Simulation summary

r2SCAN-D4//ωB97X-D3(BJ) predicts that the gas-phase dissociative ionization e⁻ + SeCl(OSiMe3) → Se(OSiMe3)⁺ + Cl + 2 e⁻ (remark: not checked against measurements) has a thermochemical threshold at 0 K of 10.61 eV.
rev-vdW-DF2 predicts that an ordered monolayer of the phosphonic acid C6H6F9O3P (R-PO(OH)2 → RPO3H* + H*, R = 1H,1H,2H,2H-perfluorohexyl, H* on a surface anion) on bare monoclinic HfO2(001) substrate (3.79 molecules per nm², 1 per cell) has a number of gauche defects in the tails of 0 per cell, a ⟨N_bonds⟩ (molecule–surface) of 3 per molecule and an average O–Hf bond length (molecule–surface) of 2.30 Å.
r²SCAN gives an O atom (bonded to 4 In; 3.88 Å from the defect) at an O vacancy holding two H (charge 0; as two H on metals; the missing O was bonded to 3 In; nearest metals In at 1.8 Å, In at 2.2 Å, In at 2.3 Å, In at 3.1 Å and In at 3.3 Å) in amorphous In-Zn-O with In:Zn = 5:1 (remark: such values missed their lab check; a learned potential made the glass; includes a lasting rearrangement of the glass) a nuclear quadrupole coupling constant C_Q of ¹⁷O of 2.51 MHz and a quadrupolar asymmetry parameter ηQ of 0.67.
HSE predicts that Br_{O} in anatase O2Ti (I41/amd, No. 141) has a minimum Br–O interatomic distance in charge state +5 of 1.95 Å and a magnitude of the Br displacement from its lattice site for defect charge +5 of 2.72 Å.
LAK on r2SCAN geometries predicts that a Zn atom (neighbours O at 1.88, 1.92, 2.00 and 2.06 Å; nearest metal Zn at 3.00 Å; 3.07 Å from the defect) at interstitial H (charge +1; as a hydroxyl; nearest metals Zn at 2.3 Å, Ga at 2.5 Å, Zn at 2.5 Å, In at 2.7 Å and Ga at 2.9 Å) in amorphous InGaZnO_x (In/Ga/Zn molar ratio 2/1/2) (remark: such values missed their lab check; a learned potential made the glass) has a ⁶⁷Zn quadrupole coupling C_Q (eQV_zz/h) of -24.8 MHz and a quadrupolar asymmetry parameter ηQ of 0.71.
r²SCAN predicts that an O atom (neighbours Zn at 1.92 Å (which has 4 O), In at 2.12 Å (4 O), In at 2.31 Å (4 O), In at 2.32 Å (6 O); 3.49 Å from the defect) at an O vacancy holding one H (charge 0; as H on metal; the missing O was bonded to 3 In; nearest metals In at 2.3 Å, In at 2.3 Å, In at 3.0 Å, Zn at 3.2 Å and Ga at 3.2 Å) in amorphous InGaZnO4 with a low mass density of 4.75 g cm⁻³ (remark: not checked against measurements; a learned potential made the glass; this form is never the stable one in HSE06) has a Fermi contact coupling A_iso of ¹⁷O of -108 MHz, a smallest-magnitude principal component of the oxygen-17 hyperfine interaction of -92.0 MHz, an intermediate-magnitude principal component of the oxygen-17 hyperfine interaction of -92.0 MHz and a ¹⁷O HFC tensor principal value of greatest magnitude of -141 MHz.
r²SCAN gives a Zn atom (bonded to 4 O; 3.92 Å from the defect) at an O vacancy with one H 3.2 Å away (charge -1; as H on metal; the missing O was bonded to 1 In, 1 Ga and 1 Zn; the metals nearest to the vacant site are In at 1.7 Å, In at 2.0 Å, In at 2.3 Å, Zn at 2.3 Å and Zn at 3.7 Å) in amorphous In-Ga-Zn oxide (In:Ga:Zn = 5:1:6) (remark: not checked against measurements; a learned potential made the glass; the structure isn't a minimum in HSE06; metals trap two of the electrons, and in HSE06 such forms are almost never as stable as charge +1; without the cell's charged background, about 0.2 eV higher per unit of positive charge; with the core hole its sign may differ) an initial-state Zn 1s core-level binding energy shift relative to the Zn average in the defect-free film of 0.04 eV and an initial-state Zn 1s core-level binding energy shift relative to the same atom in the defect-free structure of -0.07 eV.
HISS gives H_i at the SiO2/Al0.25Ga0.75N interface for both polarities of Al0.25Ga0.75N (2.6 Å into the Al0.25Ga0.75N from interface 2, the N face, (000-1), of Al0.25Ga0.75N against SiO2, bonded to 1 N at charge +1, bonded to 3 Al at charge -1) (remark: one site in one model; a metastable level in HSE06; the H stays a proton, with its electrons on the stack's own atoms; its depth differs with its charge; the same calculation in HSE06 missed its lab check) a defect transition level (0/-1) above EV of Al0.25Ga0.75N of 2.76 eV.
ωB97M-V/SMD//B3LYP-D4 predicts that the aqueous oxidation of the Si-H bond of Si(OSiH3)2(SiH3)-H (a cluster model of silicon's native oxide) by H2O2 with NH3 (3 further explicit waters, etchant at 1 mol/L, its parts already together, multistep oxidation) (remark: this method missed its lab check; probably too high, as this functional overestimates saddles with a long O-O bond) has a Gibbs energy of activation at 25 °C taken as the largest increase from the reactants or any preceding minimum of 82.8 kJ/mol and a log10 of the per-bond transition state theory rate in s⁻¹ at 25 °C with 1 M preformed etchant complex of -1.7.
ωB97X-D3(BJ) predicts that the reactant complex of the gas-phase abstraction Ir(MeCp)(chd) + Cl → Ir(cyclo[CH2CHCHCHCHCH])(MeCp) + HCl (doublet; chd: 1,3-cyclohexadiene) has a molar entropy at 298 K and 1 bar referenced to the isolated reactants of -111.2 J/(mol K), a bond length d_Ir–Cl of the additional bond between the two reacting species of 2.32 Å, a Mayer bond index of the additional Ir–Cl bond joining the two reactants of 0.78, a Hirshfeld group charge Q of the atoms originating from the first reactant of 0.27 e and a net spin population (α − β) on the first reactant moiety of 0.92.
PBEsol (partly with r2SCAN force constants) + T-matrix gives F_{O} in alpha-Al2O3 (charge +1) (remark: not checked against measurements; the defect's scattering is probably a little low; a charged defect's resonance can depend on the cell's size) a lowest resonance frequency of phonon scattering from scattering phase shifts, sharp and broad resonances alike of 7.9 THz.
r2SCAN on r2SCAN+rVV10 geometries gives an F atom (bonded to C) of intact adsorbed CF2 on Mo(110)-(2×1) with 0.5 ML of O in threefold hollow sites (coverage 0.89 per nm²) a Bader effective charge of fluorine in the ground state of -0.66 e, a net Bader charge of the core-ionized fluorine atom, core-hole charge included of 0.03 e and an adsorbate's uptake of Bader electrons in response to core ionisation (overstates the charge transfer) of 0.66.
r2SCAN+rVV10 gives initially bare GaN(10-10) after substitution of 1.0 N per nm², each by 3 Br (0.99 nm² cell) a broken back-bond count per simulation cell of 0.
r2SCAN+rVV10 predicts that In0.5Ga0.5As (110) surface, bare before adsorption, with 4.1 × 10¹⁴ Cl atoms/cm² adsorbed (1.46 nm² cell) (remark: a rebuilt layer, which a real surface needn't reach; the alloy is an ordered stand-in) has an average Bader charge before modification on lifted surface In bonded to 2 added Cl of 0.74 e, a Bader charge after modification (mean), lifted surface In bonded to 2 added Cl of 1.18 e, an average pre-modification In–As bond distance over the unbroken backbonds of lifted surface In coordinated to 2 added Cl of 2.603 Å and an average length of the intact In–As back bonds after surface modification (lifted surface In bonded to 2 added Cl) of 2.693 Å.
HSE06 on r2SCAN geometries gives an O atom (bonded to 3 Ga; 2.63 Å from the defect) at interstitial H (charge -1; as H on metal; nearest metals Ga at 1.5 Å, In at 2.5 Å, Ga at 2.6 Å, Ga at 3.1 Å and In at 3.4 Å) in amorphous In-Ga-O with In:Ga = 2:1 (remark: such values missed their lab check; a learned potential made the glass; usually not the lowest form at this charge; includes a lasting rearrangement of the glass) a nuclear quadrupole coupling constant C_Q of ¹⁷O of 5.71 MHz.
r2SCAN-D4/SMD//B3LYP-D4 with 12 explicit outer waters predicts that the reaction [Ge(H2O)4]²⁺ + C2O4²⁻ ⇌ [Ge(C2O4)(H2O)] + 3 H2O in aqueous solution (ligand, in any protonation state: oxalate) (remark: the same calculation in ωB97M-V/SMD missed its lab check; the method's mean absolute error on like measurements is 2.9 log units) has a log10 of the complex formation constant at 25 °C of 10.8.
r²SCAN gives perfect-lattice fcc Ir (pulled normal to (331) at 0 K with the lateral lattice held and no shear, in its smallest cell, which allows no slip, tension positive) a normal stress at 0% elongation of 0.0 GPa, a normal stress at 3% elongation of 18.8 GPa, a normal stress at 6% elongation of 31.9 GPa, a normal stress at 9% elongation of 40.4 GPa, a normal stress at 12% elongation of 45.0 GPa and a normal stress at 15% elongation of 47.1 GPa.
transition-state theory on RPBE with r2SCAN+rVV10's prefactor predicts that Re_1 on Au(111) (remark: the same calculation in r2SCAN+rVV10 missed its lab check on barriers; the prefactor is assumed, and may be tenfold off) has a Γex per path for adatom exchange with a surface atom at 25 °C of 1.5e+09 s⁻¹, a Γex per path for adatom exchange with a surface atom at 100 °C of 6.3e+09 s⁻¹, a Γex per path for adatom exchange with a surface atom at 250 °C of 3.3e+10 s⁻¹ and a Γex per path for adatom exchange with a surface atom at 400 °C of 8.1e+10 s⁻¹.
HSE predicts that the (V_{P}–Be_{In}) defect complex in zinc-blende InP (F-43m, No. 216) (in its lowest form at each charge) has a lowest principal elastic dipole moment at charge +2 and EF = Ev (positive sign: defect expands the lattice) of 0.3 eV, a median eigenvalue of Pij for q = +2 and EF = Ev (positive = lattice expansion) of 0.3 eV and an elastic dipole tensor, max. principal value (q = +2, EF at VBM, > 0 for expansion) of 4.5 eV.
r2SCAN+rVV10 predicts that the etch step (*Ge)(*Si)(*SiH)Ge(OH) + H2O(g) + H2O(g) → (*Si)(*SiH)Ge(OH)2 + *GeH + H2O(g) (H2O breaking the Ge-Ge back bond, with a second H2O as the proton's relay) on Si0.5Ge0.5(100)-(2×1), with one H on each dimer atom (at the Ge that starts bonded to O at 1.81, Si at 2.40, Si at 2.47 and Ge at 2.45 Å, whose 2.45 Å bond breaks, 1.22 nm² cell) (remark: its k-points omit Γ, so the gap may be too wide; one random arrangement of the alloy) has an energy of the highest occupied state of the initial slab, referenced to vacuum of -5.06 eV, a slab conduction band minimum (CBM) including surface states, relative to vacuum, before reaction of -3.41 eV and a slab HOMO energy vs. vacuum after reaction, with any gas-phase product removed of -5.18 eV.
HISS predicts that Bi on La's site in hexagonal La2O3 (P-3m1) (net spin 1 μB at charge +1 and 0 μB at charge 0) (remark: one charge is never the lowest (negative U)) has a configuration-coordinate difference ΔQ between the q = +1 and q = 0 equilibrium geometries of 2.50 amu^½ Å and a peak atomic displacement for the +1/0 charge-state pair of 0.13 Å.
r²SCAN gives P_{S} in cubic SZn (charge +3, atom: Zn with 3 S at 2.20 to 2.61 Å and 1 P at 2.35 Å, 2.4 Å from the defect) a ground-state partial charge on zinc from Bader analysis of 0.86 e and a Zn Bader charge variation ΔQ with respect to the perfect lattice of -0.08 e.
HSE predicts that an O atom (bonded to 2 Si at 1.60 Å with an angle of 157°; 3.0 Å into the amorphous SiO2 from the SiO2/HfO2 interface nearest the channel's upper face) in a stack of HfO2/SiO2 on Si0.5Ge0.5(001) strained to Si (remark: one small model of the interface; the alloy is an ordered stand-in) has a ground-state intrinsic atomic orbital (IAO) charge on the oxygen atom of -0.92 e.
r2SCAN-D4//ωB97X-D3(BJ) gives the gas-phase dissociative ionization e⁻ + TiCl4(thf) → TiCl3(thf) + Cl⁺ + 2 e⁻ (thf: tetrahydrofuran) (remark: not checked against measurements) a thermochemical threshold at 0 K of 16.53 eV.
PBEsol ΔSCF on r2SCAN+rVV10 geometries predicts that a surface Cu atom (bonded to O; 2.9 Å below the adsorbate-free surface's top heavy atom; one of 3 alike) beside reacted AlMe2(OiPr) (split into C4H10AlO (on Cu and O) and CH3 (on O)) on clean Cu2O(111) surface (coverage 0.81 per nm²) (remark: its lab check passed, but had no case like this; another termination may be more stable; the surface is metastable, as it has a lower form; includes a rearrangement of the slab; other products may be lower; less sure for a transition metal in a compound) has a Cu 2p3/2 binding energy shift relative to the substrate peak of 0.16 eV.
r2SCAN+rVV10 predicts that rock salt ZnO with Al on 8.33% of the cation sites and compensating vacancies on 4.17% of the cation sites (stress-free, one quasi-random Zn42Al4O48 cell) has an ECN of Zn of 5.8, a mean bond distance of Zn to its bonded neighbours of 2.116 Å, an ECN of Al of 5.9, a mean bond distance of Al to its bonded neighbours of 1.937 Å, an ECN of O of 5.5 and a mean bond distance of O to its bonded neighbours of 2.092 Å.
DD-r2SCAN predicts that As on Si's site next to Cl on C's site in 4H-SiC (P63mc) (on the hexagonal site of C and the hexagonal site of Si, net spin 1 μB at charge +1 and 0 μB at charge 0) (remark: depends on the cell's size) has an E(0/+) - E_VBM of 2.73 eV and an E_CBM - E(0/+) of 0.78 eV.
binary-encounter-Bethe (BEB) theory on Hartree-Fock orbitals with an ωB97M-V threshold predicts that gaseous SbOBr2 (name: dibromooxoantimony) (remark: this method missed its lab check; its ionization threshold is unsure) has a maximum total ionisation cross section by electron impact of 12.8 Å².
rev-vdW-DF2 gives SiH3 on EtCp-precovered (1.9 nm⁻²) Co/Si-terminated CoSi(100) (1.56 nm² cell) a d(Si_ads–Co_surf), shortest of 2.26 Å, a minimum Si(ads)-Si(surf) bond distance of 2.78 Å, a d(H_ads–Co_surf), shortest of 1.56 Å and a maximum Si–H bond distance in the adsorbate of 1.75 Å.
GGA-PBEsol gives rock salt GaN with Be on 16.7% of the cation sites and Ti on 16.7% of the cation sites (stress-free, one quasi-random Ga32Be8Ti8N48 cell) (remark: not checked against measurements) a lattice parameter a of 4.209 Å.
PW6B95-D3(BJ)//ωB97X-D3(BJ) predicts that gaseous RhBrCl2 (remark: a ground state's spin is unsure) has a singlet–triplet splitting E(T) − E(S) of -6.7 kJ/mol and an energy of the quintet relative to the singlet of 21.5 kJ/mol.
rev-vdW-DF2 predicts that AlH3(N(CH3)3) adsorbed on Al-terminated θ-CuAl2(001) precovered with 2.2 hfac per nm² (1.83 nm² cell, hfac: hexafluoroacetylacetonate) (remark: the surface itself rearranges; the layer rearranges into a lower form than its reference; the layer has a lower arrangement that the search missed; the search may have missed a lower arrangement of the layer) has a minimum Al(ads)-Al(surf) bond distance of 2.86 Å, a d(Al_ads–Cu_surf), shortest of 2.92 Å, a d(H_ads–Al_surf), shortest of 1.75 Å, an intra-adsorbate Al–N bond length of 2.08 Å, an intra-adsorbate C–N bond length of 1.49 Å and a maximum Al–H bond distance in the adsorbate of 1.75 Å.